Simulation summary

| Crystal | Space group | Method | ΔE_f [eV atom⁻¹] |
|---|---|---|---|
| tetragonal spinel MnV2O4 | I4_1/amd | r2SCAN meta-GGA | -2.48 |
| Ti4NbCo5 | P4/mmm | GGA-PBEsol | -0.35 |